First-principles data

1. CuGe3Si (space group P-3m1), gap: HSE06, wavelength: 365, period: 100, width: 30, height: 150: r2SCAN, with independent particles thin-film refractive index (n) at λ = 365 nm 3.73, imaginary part of the film's refractive index at 365 nm 2.16